crystal	system	method	remark	ΔE_TS (vs. separated reactants) [eV]
OH-terminated amorphous HfO₂ (6.7 OH nm⁻²)	reaction [CH3S]* + HfCl4 → Cl* + [CH3S]HfCl3 at a full inhibitor layer of methanethiol (bound by MeSH + OH* → CH3S* + H2O; 3.3 per nm²), less one molecule per cell,, A = 1.19 nm² per cell	r2SCAN+rVV10	not checked against measurements; from a constrained structure, not a true saddle; one patch of a glass that a learned potential made; the true top may be higher	-0.88